First-principles data

- amorphous SiO2 with 4.1 OH groups/nm², O atom (in C2H7O2Si; bonded to H and Si; donating an H bond to O) of the adsorbed product of the step O-SiMe(OMe)2* + H2O → O-SiMe(OH)(OMe)* + MeOH (earlier: SiMe(OMe)3 binds at O-H and loses OMe as MeOH), coverage 0.69 × 10¹⁴ cm⁻²: r2SCAN ΔSCF on r2SCAN+rVV10 geometries (remark: its lab check passed, but had no case like this; one small patch, and a learned potential made the glass; the surface is metastable, as it has a lower form; the product may have lower forms) O 1s core ionization energy (relative to the vacuum level of the surface with no adsorbate, calibrated using one experimental peak) 537.93 eV, ΔEB(O 1s) relative to the substrate line -0.27 eV, initial-state O 1s chemical shift referenced to the substrate signal -0.76 eV, final-state (screening) contribution to the O 1s binding energy shift from the substrate line 0.49 eV
- amorphous HfO2 with 6.7 OH groups/nm², O atom (in C4H10AlO; bonded to C and Al, and to Hf of the surface) of the adsorbed product of the step O-H* + AlMe2(OiPr) → O-AlMe(OiPr)* + CH4, coverage 0.84 × 10¹⁴ cm⁻²: PBEsol ΔSCF on r2SCAN+rVV10 geometries (remark: its lab check passed, but had no case like this; one small patch, and a learned potential made the glass; the product may have lower forms) O 1s core ionization energy (relative to the vacuum level of the surface with no adsorbate, calibrated using one experimental peak) 536.36 eV, ΔEB(O 1s) relative to the substrate line 1.84 eV
- hydroxylated α-Al2O3(0001), with 15.3 bridging OH per nm², surface O atom (bonded to 2 Al, and to Al of the adsorbate; accepting an H bond from O; 0.1 Å above the adsorbate-free surface's top heavy atom) beside the adsorbed product of the step O-AlEt2* + H2O2 → O-AlEt(OEt)* + H2O (earlier: AlEt3 monomer binds at O-H and loses Et as C2H6), coverage 0.73 per nm²: HSE06 ΔSCF on r2SCAN+rVV10 geometries (remark: its lab check passed, but had no case like this; the product may have lower forms) O 1s core ionization energy (relative to the vacuum level of the surface with no adsorbate, calibrated using one experimental peak) 533.97 eV, ΔEB(O 1s) relative to the substrate line -0.19 eV
- hydroxylated (0001) surface of wurtzite ZnO with 5.6 bridging OH groups per nm², O atom (in ClHOSn; bonded to H and Sn, and to Zn of the surface; donating an H bond to O) of the adsorbed product of the step O-SnCl3* + H2O → O-SnCl2(OH)* + HCl (earlier: SnCl4 binds at O-H and loses Cl as HCl), coverage 0.92 × 10¹⁴ cm⁻²: PBEsol ΔSCF on r2SCAN+rVV10 geometries (remark: its lab check passed, but had no case like this; the slab has an unscreened polarization field; the slab's own field lowers the top's lines by roughly 0.2 eV against the substrate's; the product may have lower forms) O 1s core ionization energy (relative to the vacuum level of the surface with no adsorbate, calibrated using one experimental peak) 534.46 eV, ΔEB(O 1s) relative to the substrate line 0.94 eV